DFT results

According to DFT (r2SCAN), Ir2Mg6Rh(10-10) (space group P-3m1) (7.8 Å film) has a surface formation energy of 1.59 J/m2. According to HSE12s, Au substituting for W in hexagonal WC (space group P-6m2) (1 in 18) has a DOS within ~0.4 eV of EF of 0.154 states/eV per atom.